First-principles data

monoclinic Li₃SrNiBi₅ (space group No. 12) by r2SCAN -> ratio of the two largest principal plasma energies (smaller/larger) 0.98, flat-surface solar absorptance 28 %, daylight transmittance at a film thickness of 10 nm 62 %, −ε_1/ε_2 at 633 nm 3.25, spectral reflectance at 633 nm 67 %, difference in %R between polarizations (λ = 633 nm) 74 points
hexagonal IrB (iridium monoboride) (space group No. 187) by r2SCAN -> ratio of the two largest principal plasma energies (smaller/larger) 1, flat-surface solar absorptance 44 %, daylight transmittance at a film thickness of 10 nm 30 %, −ε_1/ε_2 at 633 nm 0.00, spectral reflectance at 633 nm 53 %, difference in %R between polarizations (λ = 633 nm) 25 points